Relaxed structures from a DFT study of these cases:
- (1,3-cyclohexadiene)(methylcyclopentadienyl)iridium adsorbed on a full inhibitor layer of (dimethylamino)trimethylsilane (bound by SiMe3(NMe2) + H* → SiC3H9* + C2H7N; 2.8 per nm²) on amorphous SiO2 with 4.1 OH per nm²
- the reaction O-H* + Ir(MeCp)(chd) → O-Ir(chd)* + MeCpH (Ir(MeCp)(chd) = (1,3-cyclohexadiene)(methylcyclopentadienyl)iridium) at a full inhibitor layer of (dimethylamino)trimethylsilane (bound by SiMe3(NMe2) + H* → SiC3H9* + C2H7N; 2.8 per nm²) on amorphous SiO2 with 4.1 OH per nm²
- the reaction O-[C3H9Si]* + Ir(MeCp)(chd) → O-Ir(chd)* + [C3H9Si]MeCp (Ir(MeCp)(chd) = (1,3-cyclohexadiene)(methylcyclopentadienyl)iridium) at a full inhibitor layer of (dimethylamino)trimethylsilane (bound by SiMe3(NMe2) + H* → SiC3H9* + C2H7N; 2.8 per nm²) on amorphous SiO2 with 4.1 OH per nm²
- the reaction O-H* + Ir(MeCp)(chd) → O-Ir(MeCp)(chd·H)* (Ir(MeCp)(chd) = (1,3-cyclohexadiene)(methylcyclopentadienyl)iridium) at a full inhibitor layer of (dimethylamino)trimethylsilane (bound by SiMe3(NMe2) + H* → SiC3H9* + C2H7N; 2.8 per nm²) on amorphous SiO2 with 4.1 OH per nm²
- (1,3-cyclohexadiene)(methylcyclopentadienyl)iridium adsorbed on a full inhibitor layer of (dimethylamino)trimethylsilane (bound by SiMe3(NMe2) + H* → SiC3H9* + C2H7N; 2.8 per nm²), less one molecule per cell, on amorphous SiO2 with 4.1 OH per nm²
- the reaction O-H* + Ir(MeCp)(chd) → O-Ir(chd)* + MeCpH (Ir(MeCp)(chd) = (1,3-cyclohexadiene)(methylcyclopentadienyl)iridium) at a full inhibitor layer of (dimethylamino)trimethylsilane (bound by SiMe3(NMe2) + H* → SiC3H9* + C2H7N; 2.8 per nm²), less one molecule per cell, on amorphous SiO2 with 4.1 OH per nm²
- the reaction O-H* + Ir(MeCp)(chd) → O-Ir(MeCp)(chd·H)* (Ir(MeCp)(chd) = (1,3-cyclohexadiene)(methylcyclopentadienyl)iridium) at a full inhibitor layer of (dimethylamino)trimethylsilane (bound by SiMe3(NMe2) + H* → SiC3H9* + C2H7N; 2.8 per nm²), less one molecule per cell, on amorphous SiO2 with 4.1 OH per nm²
- the reaction O-[C3H9Si]* + Ir(MeCp)(chd) → O-Ir(chd)* + [C3H9Si]MeCp (Ir(MeCp)(chd) = (1,3-cyclohexadiene)(methylcyclopentadienyl)iridium) at a full inhibitor layer of (dimethylamino)trimethylsilane (bound by SiMe3(NMe2) + H* → SiC3H9* + C2H7N; 2.8 per nm²), less one molecule per cell, on amorphous SiO2 with 4.1 OH per nm²

They can include metastable forms and reference structures, such as a clean host or a free molecule. Learned potentials proposed many of the starting structures, and made any amorphous part.

A slab (C21H51IrO60Si32), relaxed in r2SCAN+rVV10 with the first 34 atoms held:
165
Lattice="12.0481 0 0 -0.1842 12.0409 0 0 0 30" pbc="T T F"
H 6.495 8.504 6
H 1.397 2.37 6.221
H 5.891 4.253 6.189
H 11.44 11.547 6.236
O 0.269 11.591 6.618
O 0.771 2.226 6.933
O 8.161 3.645 7.092
H 10.633 4.226 7.212
Si 6.606 3.958 7.436
Si 6.571 8.685 7.449
Si 0.771 0.764 7.654
O 7.192 10.182 7.744
H 2.94 4.14 7.884
Si 9.444 3.98 8.027
O 5.941 2.668 8.148
O 7.549 7.546 8.092
O 5.076 8.57 8.086
O 2.237 0.405 8.21
O 6.488 5.182 8.481
O 9.145 0.083 8.704
O 11.695 0.874 8.784
O 9.067 5.368 8.81
O 3.884 10.753 8.875
O 9.703 2.679 8.951
Si 7.654 6.183 8.968
Si 7.948 10.878 9.001
Si 3.326 0.06 9.346
Si 10.2 1.178 9.301
Si 4.285 9.267 9.312
O 8.806 9.659 9.647
O 2.968 8.441 9.835
O 6.863 11.426 10.101
O 5.329 9.28 10.562
O 2.308 11.819 10.685
Si 2.999 4.312 9.33
O 2.966 5.903 9.501
O 4.464 1.17 9.664
Si 5.349 2.526 9.656
O 4.372 3.76 9.981
O 1.792 3.593 10.137
O 7.313 6.463 10.519
Si 2.82 7.037 10.615
O 6.534 2.648 10.765
O 10.348 1.115 10.906
Si 9.232 9.498 11.203
O 1.396 6.796 11.37
O 10.712 10.055 11.447
O 11.757 3.295 11.573
O 4.13 7.045 11.595
O 9.046 3.2 11.729
Si 1.328 3.338 11.67
O 9.039 7.985 11.704
Si 7.128 11.482 11.714
Si 10.461 2.396 11.908
Si 7.708 7.092 11.944
Si 4.985 8.401 11.918
Si 7.609 2.472 11.958
Si 2.023 0.318 12.128
O 7.91 0.889 12.06
O 8.223 10.382 12.089
O 2.011 1.949 12.2
O 0.327 11.89 12.371
O 6.426 7.953 12.527
O 1.778 4.58 12.64
Si 11.415 10.664 12.77
O 5.93 11.218 12.776
Si 1.21 6.106 12.854
O 4.015 9.268 12.876
O 8.07 5.974 13.035
O 2.781 11.653 13.248
O 0.273 9.426 13.286
O 10.689 1.886 13.41
O 7.09 2.868 13.443
O 11.836 5.985 13.623
O 1.976 7.239 13.762
O 10.319 11.307 13.798
Si 3.382 10.31 13.942
Si 1.146 8.542 14.329
Si 5.955 11.321 14.418
Si 10.233 0.748 14.455
H 1.344 2.233 14.563
H 4.317 3.443 14.562
Si 8.455 6.078 14.616
H 5.23 4.946 14.738
O 6.113 0.844 14.803
O 8.692 1.126 14.833
Si 7.292 1.939 14.772
O 9.787 6.967 14.829
H 6.673 7.393 14.862
O 2.284 9.556 14.866
O 4.549 10.739 14.957
Si 11.337 6.545 15.123
O 7.159 10.534 15.123
C 4.626 4.211 15.276
O 8.795 4.649 15.261
O 7.186 6.766 15.382
O 0.092 7.968 15.391
C 1.254 2.596 15.589
H 0.723 3.553 15.572
H 8.078 4.099 15.627
H 3.722 4.717 15.623
O 11.086 0.815 15.801
H 2.272 2.764 15.945
H 9.589 8.978 15.915
O 7.039 2.884 16.07
H 1.649 11.421 16.203
O 11.603 5.58 16.342
H 10.094 10.616 16.317
H 1.838 6.284 16.434
Si 0.36 1.35 16.631
C 9.448 9.793 16.624
Si 5.591 3.493 16.695
Si 7.681 10.337 16.702
H 4.452 1.288 16.854
C 1.236 11.937 17.07
H 6.686 8.101 17.204
H 8.47 0.643 17.334
H 0.692 8.962 17.294
H 5.494 9.403 17.337
H 9.424 7.159 17.368
C 4.674 2.108 17.539
H 9.163 4.65 17.526
H 6.588 5.621 17.48
C 2.155 6.304 17.476
H 3.217 6.606 17.491
C 6.533 9.126 17.539
H 6.753 0.327 17.62
H 9.803 9.459 17.601
H 0.646 11.212 17.633
H 2.257 0.206 17.702
H 2.183 4.03 17.717
C 7.567 11.933 17.665
H 3.727 2.476 17.945
H 11.091 2.935 17.893
C 6.066 4.782 17.945
H 2.226 9.125 18.137
C 11.702 2.08 18.181
C 1.958 4.986 18.165
C 1.226 8.683 18.198
C 9.655 6.69 18.319
H 5.249 1.713 18.38
H 5.166 5.173 18.429
C 9.497 5.243 18.366
C 1.307 7.202 18.355
Ir 11.57 5.849 18.474
H 6.68 9.16 18.622
H 11.071 1.344 18.688
H 6.706 4.361 18.725
H 7.777 11.709 18.716
H 0.41 2.432 18.886
H 0.71 9.129 19.052
H 9.489 8.524 19.424
C 10.047 4.668 19.523
C 1.519 5.17 19.451
C 9.232 7.471 19.547
C 1.15 6.568 19.615
H 8.141 7.425 19.639
H 10.123 3.598 19.655
H 1.405 4.401 20.202
C 10.67 5.629 20.399
H 0.953 7.063 20.555
C 9.923 6.888 20.785
H 11.288 5.208 21.191
H 10.637 7.605 21.2
H 9.206 6.668 21.584

A slab (C15H43IrO60Si32), relaxed in r2SCAN+rVV10 with the first 34 atoms held:
151
Lattice="12.0481 0 0 -0.1842 12.0409 0 0 0 30" pbc="T T F"
H 6.495 8.504 6
H 1.397 2.37 6.221
H 5.891 4.253 6.189
H 11.44 11.547 6.235
O 0.269 11.591 6.618
O 0.771 2.226 6.933
O 8.161 3.645 7.092
H 10.633 4.226 7.212
Si 6.606 3.958 7.436
Si 6.571 8.685 7.449
Si 0.771 0.764 7.654
O 7.192 10.182 7.744
H 2.94 4.14 7.884
Si 9.444 3.98 8.027
O 5.941 2.668 8.148
O 7.549 7.546 8.092
O 5.076 8.57 8.086
O 2.237 0.405 8.21
O 6.488 5.182 8.481
O 9.145 0.083 8.704
O 11.695 0.874 8.784
O 9.067 5.368 8.81
O 3.884 10.753 8.875
O 9.703 2.679 8.951
Si 7.654 6.183 8.968
Si 7.948 10.878 9.001
Si 3.326 0.06 9.346
Si 10.2 1.178 9.301
Si 4.285 9.267 9.312
O 8.806 9.659 9.647
O 2.968 8.441 9.835
O 6.863 11.426 10.101
O 5.329 9.28 10.562
O 2.308 11.819 10.685
Si 3.017 4.307 9.328
O 3.023 5.901 9.47
O 4.467 1.164 9.661
Si 5.354 2.517 9.652
O 4.383 3.75 9.989
O 1.808 3.602 10.142
O 7.303 6.426 10.528
Si 2.839 7.026 10.585
O 6.553 2.629 10.738
O 10.349 1.104 10.907
Si 9.212 9.478 11.213
O 1.393 6.78 11.281
O 11.754 3.289 11.539
O 10.689 10.015 11.515
O 4.123 7.046 11.595
O 9.059 3.202 11.7
Si 1.32 3.333 11.665
O 9.008 7.958 11.697
Si 7.122 11.486 11.717
Si 10.467 2.392 11.899
Si 7.626 2.471 11.929
Si 7.673 7.076 11.949
Si 4.969 8.409 11.918
Si 1.994 0.297 12.129
O 7.922 0.888 12.066
O 8.195 10.363 12.091
O 1.977 1.932 12.2
O 0.307 11.842 12.376
O 6.414 7.975 12.512
O 1.737 4.59 12.632
Si 1.176 6.128 12.767
Si 11.366 10.66 12.839
O 5.919 11.249 12.778
O 4.015 9.275 12.885
O 7.975 6 13.115
O 2.742 11.629 13.255
O 10.691 1.918 13.414
O 7.105 2.92 13.393
O 11.751 6.076 13.43
O 0.163 9.43 13.465
O 1.94 7.246 13.684
O 10.266 11.367 13.822
Si 3.364 10.299 13.957
H 4.26 3.023 14.134
H 5.025 4.616 14.148
Si 1.127 8.493 14.384
Si 5.931 11.376 14.42
Si 10.205 0.811 14.487
Si 7.261 2.029 14.75
C 4.438 3.911 14.745
Si 8.336 6.381 14.663
O 9.75 7.149 14.702
H 6.775 7.97 14.738
O 6.104 0.908 14.779
H 1.8 2.093 14.77
O 8.674 1.248 14.855
H 3.469 4.374 14.94
Si 11.241 6.526 14.948
O 2.291 9.503 14.877
O 4.527 10.784 14.954
O 7.131 10.598 15.146
H 0.573 3.296 15.231
O 7.145 7.279 15.298
O 0.154 7.773 15.452
C 1.273 2.546 15.612
O 8.534 5.068 15.615
O 11.035 0.865 15.844
H 7.849 4.372 15.767
H 9.915 10.168 15.904
O 6.904 3.056 15.967
O 11.223 5.323 15.974
H 1.528 11.347 16.105
H 2.011 3.078 16.214
Si 5.308 3.539 16.345
H 9.358 8.659 16.607
Si 0.361 1.313 16.654
C 9.34 9.742 16.727
Si 7.622 10.441 16.749
H 4.334 1.285 16.757
H 5.924 5.892 16.822
C 1.155 11.819 17.014
H 6.238 8.413 17.18
H 8.659 0.691 17.325
C 4.524 2.182 17.349
C 5.395 5.095 17.348
H 6.899 0.606 17.493
Ir 9.864 5.231 17.451
H 4.369 5.443 17.505
H 0.54 11.08 17.535
H 2.202 0.001 17.646
C 7.829 0.051 17.625
C 6.364 9.393 17.638
H 5.392 9.894 17.645
H 9.862 9.996 17.653
H 3.573 2.525 17.764
H 11.295 3.017 17.965
H 7.613 6.643 18.109
H 5.165 1.911 18.192
C 11.853 2.113 18.227
H 5.846 4.958 18.33
C 8.519 6.324 18.616
H 6.667 9.247 18.679
H 7.748 11.89 18.697
H 11.197 1.459 18.808
H 0.647 2.406 18.859
H 9.159 8.35 18.904
H 7.76 4.254 19.053
C 8.569 4.972 19.083
H 11.358 7.654 19.062
H 11.947 5.219 19.247
C 10.92 5.574 19.198
C 9.899 4.578 19.421
C 9.23 7.396 19.421
H 10.123 3.543 19.648
C 10.699 7.005 19.645
H 8.7 7.515 20.374
H 10.99 7.121 20.696
